orthorhombic Hf₀.₅Zr₀.₅O₂ film between (001)-oriented tungsten electrodes, O atom (bonded to 2 Hf at 2.11 to 2.26 Å and 2 Zr at 2.20 to 2.32 Å; 2.7 Å from the defect's centre; 3.8 Å into the orthorhombic Hf0.5Zr0.5O2 from the electrode's outer plane that the polarization points towards) at an O vacancy (4.1 Å into the orthorhombic Hf0.5Zr0.5O2 from the electrode's outer plane that the polarization points towards) in a stack by r2SCAN ΔSCF (remark: atoms' shifts narrowly missed their lab check; one small model of the interface) → O 1s core-level shift (CLS) referenced to the same atom in the defect-free cell 0.05 eV
the reaction Mo(OH)Cl4* → MoCl4* + OH* on Si-terminated Mo5Si3(110) by r2SCAN+rVV10//rev-vdW-DF2 (remark: this method puts whole depositions too far uphill; a bond is so stretched that an adsorbate may be little more than its pieces) → reaction energy with each species adsorbed separately -0.41 eV